First-principles data

formula & symmetry & system & functional & remark & result \\
\hline
L11 CoPt(10-10) & - & 5.4 Å film & PBEsol & - & magnetization M 1.16 μ_B/atom \\
Pt4S7Se & P3m1 & isolated sheet, 2 layers & PBE+D3(BJ) & doubtful & ionization energy 5.58 eV \\
GaInSSe & R3m & - & rSCAN & - & reciprocal of the direction-averaged inverse hole effective mass 0.327 m₀ \\
Au3Pd & Fm-3m & - & PBE & - & atomic volume 17.3 Å³/atom \\
TaAs & P-6m2 & neutral B interstitial, 36-atom cell & rev-vdW-DF2 & - & electronic DOS in a window of about ±0.4 eV centered on the Fermi energy 0.241 states/eV per atom \\
GaAs (gallium monoarsenide) & - & Al substitutional on Ga (Al_Ga), 1 in 16 & PET-MAD-S 1.6+D3(BJ) (machine-learned potential) & - & substitutional energy -0.30 eV \\
GeSi(10-10) & P6_3mc & 13.6 Å film, hydrogen-capped & r2SCAN & - & calculated minimum vertical band gap 0.840 eV \\
TaNbN2 & Pmm2 & C substituting for N (site 2 of 4), 1 in 12 & PBE & doubtful: it includes the strain energy of another functional's geometry & substitutional energy 1.66 eV \\
GaZr2 & I4/mcm & Zn substitutional on Ga (Zn_Ga), 1 in 8 & PBEsol & - & electronic DOS in a window of about ±0.4 eV centered on the Fermi energy 1.033 states/eV per atom \\
Pd (palladium) & - & film, in (111) orientation,, about 11 Å thick & MS2 & - & electronic DOS in a window of about ±0.2 eV centered on the Fermi energy 2.001 states/eV per atom \\
Hf3SnSe8 & P-3m1 & - & rev-vdW-DF2 & - & electronic DOS in a window of about ±0.4 eV centered on the Fermi energy 0.189 states/eV per atom \\
Ga3LaPd & I-4m2 & neutral La vacancy (V_La), 25-atom cell & LDA & - & electronic DOS in a window of about ±0.4 eV centered on the Fermi energy 0.482 states/eV per atom \\